DFT results

## HfPd2Cu in P4/mmm, (110) surface, 9.4 Å film
r2SCAN results
remark: doubtful
near-Fermi-level density of states (DOS, window half-width ≈ 0.2 eV): 0.372 states/eV per atom

## ZnAl3, (110)-oriented film, ~8 Å thick ({100} of the parent cubic lattice)
HSE06 results
near-Fermi-level density of states (DOS, window half-width ≈ 0.2 eV): 0.366 states/eV per atom

## PdNiIn3(10-10) in No. 164, t_film = 11.5 Å
PBEsol results
near-Fermi-level density of states (DOS, window half-width ≈ 0.2 eV): 0.466 states/eV per atom

## TaW3, (010)-oriented film, film thickness ~9 Å, {110}-oriented with respect to the parent cubic axes, Mo in place of the outermost Ta
PBEsol results
remark: doubtful
near-Fermi-level density of states (DOS, window half-width ≈ 0.2 eV): 0.707 states/eV per atom

## ScAuAg(110) in No. 123, t_film = 9.9 Å
r2SCAN+SOC results
near-Fermi-level density of states (DOS, window half-width ≈ 0.2 eV): 0.556 states/eV per atom

## FePd6Zn5(100) in No. 12, t_film = 19.6 Å
HISS results
near-Fermi-level density of states (DOS, window half-width ≈ 0.2 eV): 0.217 states/eV per atom
degree of spin polarisation around EF: 10.05 %
maximum spin magnetic moment on a single atom: 3.630 μB

## Zr3Zn2O in P4132, (001) surface, 5.4 Å film
HSE06 results
near-Fermi-level density of states (DOS, window half-width ≈ 0.2 eV): 0.523 states/eV per atom

## YMnGe, (001) film, about 14 Å thick (on the ordered crystal's own axes), with La for the outermost Y
PBEsol results
near-Fermi-level density of states (DOS, window half-width ≈ 0.2 eV): 0.643 states/eV per atom
degree of spin polarisation around EF: -54.95 %
maximum spin magnetic moment on a single atom: 2.127 μB

## Cu2P, (111)-oriented film, approx. thickness 12 Å, Pd instead of the outermost Cu
LDA results
near-Fermi-level density of states (DOS, window half-width ≈ 0.2 eV): 0.530 states/eV per atom

## Mo3Ge2Si4(101) in No. 139, t_film = 9.6 Å
r2SCAN results
near-Fermi-level density of states (DOS, window half-width ≈ 0.2 eV): 0.403 states/eV per atom

## TiNbCAs(11-20) in No. 164, t_film = 8.1 Å
MS0 results
near-Fermi-level density of states (DOS, window half-width ≈ 0.2 eV): 0.335 states/eV per atom

## Ti4CoAg(101) in No. 123, t_film = 11.3 Å
r2SCAN results
near-Fermi-level density of states (DOS, window half-width ≈ 0.2 eV): 0.724 states/eV per atom
degree of spin polarisation around EF: 18.88 %
maximum spin magnetic moment on a single atom: 1.536 μB

## TiV5(110) in No. 12, t_film = 10.9 Å
HSEsol results
near-Fermi-level density of states (DOS, window half-width ≈ 0.2 eV): 0.896 states/eV per atom

## BaRhCu2(11-20) in No. 160, t_film = 8.6 Å
r2SCAN+SOC results
near-Fermi-level density of states (DOS, window half-width ≈ 0.2 eV): 0.503 states/eV per atom

## MoAlN2 in P3m1, (11-20) surface, 4.5 Å film
PBEsol results
near-Fermi-level density of states (DOS, window half-width ≈ 0.2 eV): 0.293 states/eV per atom

## AgCuNiSn(010) in No. 40, t_film = 8.9 Å
WC results
remark: doubtful
near-Fermi-level density of states (DOS, window half-width ≈ 0.2 eV): 0.524 states/eV per atom

## MoCoSi in F-43m, (110) surface, 3.9 Å film
PBEsol results
near-Fermi-level density of states (DOS, window half-width ≈ 0.2 eV): 1.211 states/eV per atom
degree of spin polarisation around EF: -1.64 %
maximum spin magnetic moment on a single atom: 0.055 μB

## BaRu2O8(110) in No. 12, t_film = 14.1 Å
r2SCAN results
near-Fermi-level density of states (DOS, window half-width ≈ 0.2 eV): 0.495 states/eV per atom
degree of spin polarisation around EF: 99.53 %
maximum spin magnetic moment on a single atom: 0.485 μB

## Mg2Ag2In, (100)-oriented film, film thickness ~8 Å, plane indexed on the ordered lattice
r2SCAN results
near-Fermi-level density of states (DOS, window half-width ≈ 0.2 eV): 0.375 states/eV per atom

## InSn2Te3(11-20) in No. 164, t_film = 4.4 Å
PBEsol results
near-Fermi-level density of states (DOS, window half-width ≈ 0.2 eV): 0.411 states/eV per atom

## Ta3WMn2, (101)-oriented film, film thickness ~12 Å, {310}-oriented with respect to the parent cubic axes, Cr in place of the outermost Mn
HSE06 results
near-Fermi-level density of states (DOS, window half-width ≈ 0.2 eV): 0.418 states/eV per atom
degree of spin polarisation around EF: 17.33 %
maximum spin magnetic moment on a single atom: 3.441 μB

## Zr2Ta2Rh(101) in No. 139, t_film = 13.0 Å
r2SCAN results
near-Fermi-level density of states (DOS, window half-width ≈ 0.2 eV): 0.903 states/eV per atom

## Nb3CN2(001) in No. 71, t_film = 14.1 Å
PBEsol results
near-Fermi-level density of states (DOS, window half-width ≈ 0.2 eV): 0.492 states/eV per atom

## CuSbSe(100) in No. 31, t_film = 9.6 Å
vdW-DF-cx results
near-Fermi-level density of states (DOS, window half-width ≈ 0.2 eV): 0.369 states/eV per atom